Calculations on an interstitial Li atom (Li_{i}) in HfO8Zr3 (P-42m) with r2SCAN, against HSE06's band edges yield a donor ionization energy of 0.51 eV, an acceptor transition level relative to the valence band maximum of 5.31 eV and a depth of the defect's deepest level from the nearer band edge of 0.51 eV.
With HSE06, we obtain for CdGe2Li4Se5Te2 (Cc) a calculated min. direct gap of 2.67 eV and a calculated E_g^SOC of 2.38 eV.
Calculations on AlLiMgO3 (P3_112) with r2SCAN yield a B_0 of 168 GPa.
Calculations on Ba2SrSiO5 (I4/mcm) with r2SCAN+U ΔSCF, scaled to measurement (remark: in a strongly distorted host) yield an estimated lowest 4f→5d absorption energy of Ce³⁺ of 3.02 eV.